{"formula": "cubic Pt", "sg": "Fm-3m", "case": "Zn substituting for Pt at the unstable stacking fault for 1/6[11-2] slip on (111)", "xc": "RPBE on r²SCAN geometries", "remark": "not checked against measurements", "E_seg at the site nearest the fault plane, negative for binding [eV]": 0.007, "segregation energy at the lowest-energy site near the fault (negative = bound) [eV]": -0.038}
{"formula": "HfO2:Al (Pca2₁, Al on 6.25% of cation sites, 1.56% of O sites vacant for charge balance), dopants filling adjacent (010) cation planes in turn", "case": "stress-free, Hf30Al2O63 cell, single domain, axis 1 the long one and 3 along the polarization as counted from fluorite", "xc": "r²SCAN+rVV10", "remark": "not checked against measurements", "piezoelectric stress constant e33 [C m⁻²]": -1.62, "piezoelectric stress constant e31 [C m⁻²]": -2.11, "piezoelectric stress constant e32 [C m⁻²]": -1.50, "piezoelectric stress constant e15 [C m⁻²]": -0.31, "piezoelectric stress constant e24 [C m⁻²]": 0.65}
{"formula": "YAG (Y3Al5O12)", "sg": "Ia-3d", "case": "Ta_i defect", "xc": "r²SCAN with HSE06 band edges", "remark": "a lower state may be missing; a further charge may be stable", "most positive thermodynamically stable charge state [e]": 5, "lowest stable net charge [e]": -1}
{"formula": "Cu2O(100) with 5.6 bridging OH per nm² (a model of copper's native oxide), carrying the product of Ru(tmm)(CO)3 → Ru(tmm)(CO)2* + CO", "case": "H2 adsorbed, 1.43 nm² cell", "xc": "HSE06-D3(BJ)//r²SCAN+rVV10", "remark": "not checked against measurements; the precursor's own reaction is doubtful", "energy of molecular adsorption, with negative values meaning bound [eV]": -0.11}
{"formula": "Si–O scission in SiO2 by F⁻(aq) with NH4⁺(aq) (cluster model: Si(OSiH3)F2-OSiH3)", "case": "3 further explicit waters, etchant at 1 mol/L, its parts already together, associative path", "xc": "ωB97M-V/SMD//B3LYP-D4", "remark": "this method missed its lab check", "E_el(INT3, adduct) − E_el(separated reactants) [kJ/mol]": -54.9, "electronic energy of INT4 (adduct) relative to the separated reactants [kJ/mol]": -55.4, "ΔE_elec of TS4 (Si–O cleavage) vs. separated reactants [kJ/mol]": -50.4, "electronic energy of the post-reaction complex with respect to the separated reactants [kJ/mol]": -79.7}
{"formula": "otherwise H-passivated Si(001)-2×1 surface", "case": "reaction Br* + H* → HBr(g) (recombinative desorption) at the two atoms of one dimer (Si-Br and Ge-H), 2.36 nm² cell", "xc": "ωB97M-V//r²SCAN+rVV10", "remark": "r2SCAN+rVV10 missed its lab check on barriers; no saddle was found", "forward activation energy [eV]": 2.88}
{"formula": "an extra Au atom in amorphous Ti42Si8N50", "case": "relaxed from the largest voids, mean over sites", "xc": "RPBE on r²SCAN geometries", "remark": "not checked against measurements; a learned potential made the glass; the glass settled further at some sites", "dissolution energy relative to bulk Au [eV]": 0.73}
{"formula": "Al0.75Sc0.25N (wurtzite), Zn content 2.08% and Hf content 2.08% of cation sites", "case": "stress-free, one quasi-random Al34Sc12HfZnN48 cell", "xc": "DFT-PBEsol", "remark": "the same calculation in r2SCAN+rVV10 missed its lab check", "in-plane optical dielectric constant (perpendicular to c)": 5.31, "out-of-plane optical dielectric constant (parallel to c)": 5.59}
{"formula": "aqueous cleavage of the Si-Si bond of SiH2(OH)-SiH2PH2 (a cluster model of phosphorus-doped silicon) by OH⁻", "case": "3 further explicit waters, etchant at 1 mol/L, associative path", "xc": "PBE0-D3(BJ)/SMD//B3LYP-D4", "remark": "this method missed its lab check", "complexation free energy at 25 °C (reactant complex minus separated reactants) [kJ/mol]": -15.2, "ΔG‡(TS1) relative to separated reactants (Si–O formation + 2 H transfers, 25 °C) [kJ/mol]": 42.6, "relative free energy ΔG of the adduct IM1 at 25 °C (separated reactants taken as zero) [kJ/mol]": 20.5, "G_rel of intermediate 2 after bond scission and attachment of a new group to the center (25 °C, reference: separated reactants) [kJ/mol]": -9.3, "Gibbs free energy change at 25 °C from the isolated reactants to the third transition state (transfer of hydrogen) [kJ/mol]": -2.9, "G_rel of the product complex (25 °C, reference: infinitely separated reactants) [kJ/mol]": -84.2}
{"formula": "H2O adsorbed on diamond(100)-(2×1), with one H on each dimer atom", "case": "coverage 0.99 per nm², intact", "xc": "RPA@PBEsol//r²SCAN+rVV10", "remark": "not checked against measurements", "E_ad (negative values indicate attraction to the surface) [eV]": -0.08}
{"formula": "O vacancy with added N near the amorphous HfO2/amorphous InGa3Zn2O8 interface", "case": "0.1 Å into the amorphous HfO2 from interface 2", "xc": "HISS", "remark": "one site in one model; the defect moves or rebonds away from this site; a lower structure may be missing; not checked against measurements", "nitrogen binding energy (positive when bound, relative to the free atom) for E_F at the bottom of the conduction band of amorphous InGa3Zn2O8 [eV]": 4.65}
{"formula": "unsupported 6-cation-layer slab model of the rutile (P42/mnm) TiO2 (100) surface", "case": "bare", "xc": "r²SCAN+rVV10", "remark": "not checked against measurements; the k-mesh can miss a band edge", "average ionization potential of the two surfaces [eV]": 7.89, "average electron affinity (EA) of the top and bottom surfaces [eV]": 5.33, "theoretical electronic band gap (counting any surface states) [eV]": 2.6}
{"formula": "low-density a-InGaZnO4 model with ρ = 4.75 g·cm⁻³", "case": "Zn atom (bonded to 3 O at 1.80 to 2.14 Å), defect-free, quenched sample 7", "xc": "r²SCAN with semicore states", "remark": "such values missed their lab check; a learned potential made the glass", "⁶⁷Zn NMR quadrupolar coupling parameter C_Q [MHz]": -54.4}
{"formula": "α-quartz SiO2", "sg": "P3221", "case": "Mg on Si's site next to interstitial H, charge 0, spin 1/2, about C1 symmetry, nucleus: Mg with 4 O at 1.80 to 1.99 Å, part of the defect, 1.89 Å from the atom with the most spin", "xc": "PBEsol on HSE06 geometries", "remark": "the isotropic part lacks core polarization", "isotropic part of the ²⁵Mg hyperfine tensor [MHz]": 3.44, "²⁵Mg axial hyperfine parameter b (A∥ = a + 2b) [MHz]": 0.17}
{"formula": "cubic InAs", "sg": "F-43m", "case": "C_As at the (111) intrinsic stacking fault, charge -1", "xc": "DFT (r2SCAN)", "remark": "not checked against measurements", "dopant segregation energy at the site closest to the fault plane, taken from the side of the polar fault with the lower dopant energy, negative values meaning segregation is favored [eV]": 0.043, "dopant segregation energy at the most favorable site near the fault, taken from the side of the polar fault with the lower dopant energy, negative values meaning segregation is favored [eV]": 0.010}
{"formula": "surface reaction N2H4(ads) + F(ads) → NH2NH(ads) + HF(ads) on Mo(321)", "xc": "harmonic transition-state theory on RPBE//rev-vdW-DF2", "log10 of the forward rate constant in site⁻¹ s⁻¹ at 200 °C and unit coverages": 0.7, "log10 of the forward rate constant in site⁻¹ s⁻¹ at 300 °C and unit coverages": 2.9, "log10 of the forward rate constant in site⁻¹ s⁻¹ at 400 °C and unit coverages": 4.5, "log10 of the reverse rate constant in s⁻¹ at 300 °C, per site at unit coverages": 11.1}
{"formula": "Ag", "sg": "Fm-3m", "case": "H migration by the interstitial mechanism, path: the lowest for long-range travel", "xc": "DFT-PBEsol", "remark": "a rival form or path lies close; this method missed its lab check", "migration volume ΔV_m = ∂E_m/∂P [Å³]": 1.9, "minimum ∂E_m/∂ε_biax over orientations, (111) plane, tensile strain positive [meV/%]": -37, "strain derivative of the migration barrier for biaxial strain in the (111) plane (tensile positive), maximum over orientations [meV/%]": -8, "strain sensitivity of the diffusion (migration) barrier, ∂E_m/∂ε, uniaxial stress along [100], tension positive [meV/%]": -2}
{"formula": "a free-standing (001) film of 6 cation layers cut from antipolar orthorhombic (Pbca) HfO2", "case": "indexed on a 10.0 × 5.2 × 5.0 Å cell, with 5 H2O taken up on each face per 52 Å² cell", "xc": "r²SCAN+rVV10", "remark": "not checked against measurements", "energy with respect to the bulk monoclinic (P21/c) phase and isolated H2O at 0 K [meV per cation]": -25.3, "E(parent bulk) − E(monoclinic P21/c bulk) [meV per cation]": 24.0}
{"formula": "MgCl2(10-14)", "case": "reaction Mg(OiPr)* + Cl* → Mg vacancy + MgCl(OiPr)(g) at a top Mg atom (originally bonded to 5 Cl), 1.56 nm² cell", "xc": "r²SCAN+rVV10", "remark": "not checked against measurements", "energy cost of releasing the etch product from the surface into the gas phase [eV]": 3.89}
{"formula": "amorphous Ga2O3 (a-Ga2O3)", "case": "O atom (bonded to 3 Ga; 2.53 Å from the defect) at an O vacancy holding one H (charge -1; as H on metal; the missing O was bonded to 3 Ga; nearest metals Ga at 1.8 Å, Ga at 1.9 Å, Ga at 2.4 Å, Ga at 3.3 Å and Ga at 3.6 Å)", "xc": "HSE06 on r²SCAN geometries", "remark": "such values missed their lab check; a learned potential made the glass; metals trap two of the electrons, and in HSE06 such forms are almost never as stable as charge +1", "¹⁷O QCC (C_Q) [MHz]": 6.75}
{"formula": "amorphous In-Ga oxide (In:Ga = 1:1)", "case": "metal atom (of those within 4 Å) whose 1s level changes most at an O vacancy (charge +2)", "xc": "LAK ΔSCF on r²SCAN geometries", "remark": "not checked against measurements; a learned potential made the glass; without the cell's charged background, about 0.2 eV higher per unit of positive charge; some sites include a lasting rearrangement of the glass", "mean Ga 2p core-level binding-energy shift over 6 Ga sites (relative to the Ga mean in the defect-free film) [eV]": -0.02, "Ga 2p BE shift vs. the defect-free film's Ga mean (lowest of 6 Ga sites) [eV]": -0.70, "Ga 2p core-level binding energy shift relative to the Ga average in the defect-free film (maximum over 6 sites where the atom is Ga) [eV]": 0.57, "mean In 3d core-level binding-energy shift over 10 In sites (relative to the In mean in the defect-free film) [eV]": 0.21, "In 3d BE shift vs. the defect-free film's In mean (lowest of 10 In sites) [eV]": -0.66, "In 3d core-level binding energy shift relative to the In average in the defect-free film (maximum over 10 sites where the atom is In) [eV]": 0.88}
{"formula": "gas-phase dissociative ionization e⁻ + GaCl(OEt) → Ga(OEt)⁺ + Cl + 2 e⁻", "xc": "ωB97M-V//ωB97X-D3(BJ)", "remark": "not checked against measurements", "thermochemical reaction threshold ΔE(0 K) [eV]": 10.89}
{"formula": "Al(C2H5) adsorbed on Al/Sc-terminated Al3Sc(111)", "xc": "rev-vdW-DF2", "total net Bader charge summed over the adsorbate atoms [e]": 0.41, "change in work function due to adsorption of one adsorbate per 1.16 nm² [eV]": -0.17, "maximum harmonic vibrational wavenumber of the adsorbate [1/cm]": 2986}
{"formula": "uncovered (110) face of tungsten", "case": "Mo atom (in ClMoO2; bonded to 2 O and Cl, and to 2 W of the surface) of reacted MoO2Cl2 (split into ClMoO2 (on W) and Cl (on W)), coverage 0.88 per nm²", "xc": "RPBE ΔSCF on r²SCAN+rVV10 geometries", "remark": "not checked against measurements; other products may be lower; less sure for a transition metal in a compound", "E_B(Mo 3d5/2) + Φ(adsorbate-free surface) − E_B(Mo 3d5/2, Mo bonded to 2 O and 2 Cl in MoO2Cl2 gas) [eV]": -6.02}
{"formula": "gaseous MgH2", "case": "name: magnesium dihydride", "xc": "B2GP-PLYP-D3(BJ)//ωB97X-D3(BJ)", "remark": "not checked against measurements; the ion is at best metastable", "adiabatic electron affinity (EA_a) [eV]": 0.04, "vertical electron detachment energy of the anion [eV]": 0.55}
{"formula": "hydrogen-terminated Si(110) surface", "case": "reaction AsH3(g) + H* → AsH2* + H2(g) (exchange with a surface group; the two bonds swap partners) at a surface Si atom, 1.25 nm² cell", "xc": "rev-vdW-DF2//r²SCAN+rVV10", "remark": "not checked against measurements", "ΔE_ads before reaction (negative if bound) [eV]": -0.15, "energy of the separated products relative to the separated reactants [eV]": -0.38, "pre-desorption reaction energy, from separated reactants to adsorbed products [eV]": -0.43, "product desorption energy [eV]": 0.05}
{"formula": "a-In–Ga–Zn–O with cation ratio In:Ga:Zn = 1:3:2", "case": "In atom (bonded to 5 O; 3.96 Å from the defect) at an O vacancy holding one H (charge -1; as H on metal; the missing O was bonded to 2 In, 1 Ga and 1 Zn; nearest metals Ga at 1.8 Å, In at 1.9 Å, Zn at 2.6 Å, In at 3.0 Å and Ga at 3.6 Å)", "xc": "HSE06 on r²SCAN geometries", "remark": "such values missed their lab check, which had only other elements; a learned potential made the glass; it may ionize in a larger cell; metals trap two of the electrons, and in HSE06 such forms are almost never as stable as charge +1", "¹¹⁵In nuclear quadrupole coupling constant (C_Q) [MHz]": -259}
{"formula": "solid W(C5H5)(CF3)(CO)3 (CF3 has SMILES F[C-](F)F)", "case": "molecular crystal, space group P1, 1 formula unit per primitive cell, hypothetical packing copied from the Mo analogue", "xc": "PBE0-D4//rev-vdW-DF2", "remark": "the same calculation in rev-vdW-DF2 missed its lab check on differences between like compounds", "sublimation energy at 0 K without ZPE [kJ/mol]": 93.0, "enthalpy change on sublimation at 298 K [kJ/mol]": 88.0, "D4 dispersion correction to the static sublimation energy [kJ/mol]": 82.4}
{"formula": "[Pb(HO2)(OH)(H2O)2]⁰(aq)", "case": "distorted seesaw, singlet, ligand bound by 1 O, protonated at O; ligand, in any protonation state: peroxide", "xc": "B3LYP-D4/C-PCM with no outer waters", "highest harmonic frequency [1/cm]": 3828}
{"formula": "an isolated pair of neutral Co and Pt atoms", "case": "lowest electronic state found, head-on collision, by centre-of-mass energy", "xc": "scalar-relativistic ωB97M-V", "remark": "not checked against measurements", "distance of closest approach at 300 eV [Å]": 0.863, "distance of closest approach at 1000 eV [Å]": 0.651, "distance of closest approach at 3000 eV [Å]": 0.4757}
{"formula": "Nb(CH3)2Cl(ads) → Nb(CH3)2(ads) + Cl(ads) on Si-terminated NbSi2(10-12)", "xc": "harmonic transition-state theory on optB88-vdW//rev-vdW-DF2", "remark": "the same calculation in rev-vdW-DF2 missed its lab check on barriers; a bond is so stretched that an adsorbate may be little more than its pieces", "log10 of the reverse rate constant in s⁻¹ at 300 °C, per site at unit coverages": 9.0}
{"formula": "C40 VSi2", "case": "averaged over orientations, single crystal with fully diffuse surfaces", "xc": "r²SCAN + a Boltzmann size-effect model", "remark": "not checked against measurements; its bulk resistivity comes from a calculation that missed its lab check", "thin-film resistivity at 295 K and 5 nm thickness [micro-ohm cm]": 77.0, "thin-film resistivity at 295 K and 10 nm thickness [micro-ohm cm]": 67.0, "thin-film resistivity at 295 K and 20 nm thickness [micro-ohm cm]": 62.0, "thin-film resistivity at 295 K and 50 nm thickness [micro-ohm cm]": 59.1}